[r²SCAN] dysprosium borate (DyBO3) in #167 (remark: 4f moments left out): magnetic moment = 0.00 μB per atom
[r²SCAN] IrMg2Si in #160: magnetic moment = 0.00 μB per atom
[r²SCAN+rVV10] TlPd3MgSb in #156: magnetic moment = 0.00 μB per atom
[r²SCAN] IrZr3 in #123: magnetic moment = 0.00 μB per atom
[r²SCAN] Y3Th2Sn3 in P63/mcm: magnetic moment = 0.00 μB per atom
[r²SCAN] AlGaCuRbS4 in #15: magnetic moment = 0.00 μB per atom
[GGA-PBEsol] RbNi2P4 in I4/mmm: magnetic moment = 0.00 μB per atom
[r²SCAN0] ordered Sr0.5Ca0.5O in #123: magnetic moment = 0.00 μB per atom
[GGA-PBEsol] NiY2 in #156: magnetic moment = 0.00 μB per atom
[r²SCAN] SnFe7 in #229: magnetic moment = 2.28 μB per atom
[r²SCAN] Lu4Ta12O35Se in Cm: magnetic moment = 0.00 μB per atom
[r²SCAN+rVV10] CdDyCsS3 in #63 (remark: 4f moments left out): magnetic moment = 0.00 μB per atom
[r²SCAN] Ti47CuGe48 in Pm: magnetic moment = 0.00 μB per atom
[HSE06] TaSbO5 in #9: magnetic moment = 0.00 μB per atom
[HSEsol] Cd6Cu11AgGe5PoTe24 in #1: magnetic moment = 0.00 μB per atom
[HSE06] Co2Ni6O9 in #162: magnetic moment = 0.00 μB per atom